First-principles data

Calculations on LaIn2Se4 (R-3m) with rev-vdW-DF2 yield a ρ of 5.04 g/cc, a decomposition energy (negative if stable) of 138 meV/atom and a total DOS at the Fermi energy of 0.52 per eV per atom.
With r²SCAN, we obtain for VO(AsO4) (P21/c) a ρ of 4.01 g/cc, a decomposition energy (negative if stable) of 6 meV/atom and a cohesive energy per atom of 4.93 eV/atom.
Calculations on Tl6WO12 (R-3) with r2SCAN+rVV10 yield a ρ of 10.40 g/cc, a decomposition energy (negative if stable) of -14 meV/atom and a cohesive energy per atom of 4.16 eV/atom.
With HSE06, we obtain for AgMn16Cr7O32 (P-1) a ρ of 5.06 g/cc and a decomposition energy (negative if stable) of 47 meV/atom.